Calculated properties

When gaseous WO3 (name: tungsten trioxide) is calculated with ωB97M-V//ωB97X-D3(BJ) (remark: not checked against measurements), the first vertical ionization energy is 11.42 eV, the adiabatic IP is 11.04 eV, the vertical electron affinity (VEA) is 3.37 eV, the adiabatic electron affinity (AEA) is 3.60 eV and the vertical detachment energy (VDE) of the anion is 3.97 eV.